{"formula": "Ni₃Cu₇(100) surface", "sg": "C2/m", "case": "12.4 Å thick film", "xc": "r²SCAN", "DOS within ~0.2 eV of EF [states/eV per atom]": 0.633}
{"formula": "ScNiSn", "case": "(100) film, t ≈ 10 Å, outermost Sn atoms replaced with Ge", "xc": "GGA-PBEsol", "DOS within ~0.2 eV of EF [states/eV per atom]": 0.593}
{"formula": "KAgInCl₆(100) surface", "sg": "C2", "case": "6.9 Å thick film", "xc": "r2SCAN+SOC", "DOS within ~0.2 eV of EF [states/eV per atom]": 0.608}
{"formula": "Ag₈Al(100) surface", "sg": "I4/mmm", "case": "8.5 Å thick film", "xc": "HSE", "DOS within ~0.2 eV of EF [states/eV per atom]": 0.269}
{"formula": "Sc6Ru5Ge", "sg": "Immm", "case": "(001) surface, 13.5 Å film", "xc": "r²SCAN", "remark": "doubtful", "DOS within ~0.2 eV of EF [states/eV per atom]": 0.629}
{"formula": "TaCuZn₂(110) surface", "sg": "P4mm", "case": "7.9 Å thick film", "xc": "GGA-PBEsol", "DOS within ~0.2 eV of EF [states/eV per atom]": 0.566}
{"formula": "NdNi₂Sb₂", "sg": "P4/nmm", "xc": "PBEsol+SOC", "DOS within ~0.2 eV of EF [states/eV per atom]": 1.648, "highest spin moment of any atom [μB]": 3.057, "maximum absolute site-resolved orbital moment m_orb [μB]": 2.856}
{"formula": "Hf₅CN₄(100) surface", "sg": "C2/m", "case": "9.2 Å thick film", "xc": "r2SCAN+SOC", "DOS within ~0.2 eV of EF [states/eV per atom]": 0.253}